Computed values

Task: estimate the DFT (r2SCAN) result for BaSbO3 [Pm-3m].
Answer: magnetic moment 0.00 μ_B/atom